First-principles data

strontium zinc telluride SrZn$_4$Te$_5$ in P3m1, (11$\bar{2}$0) slab / r2SCAN+rVV10 / ionization potential 5.01 eV
Ag$_2$GeS$_3$ in Cmc2$_1$, (100) slab / r2SCAN / ionization potential 5.90 eV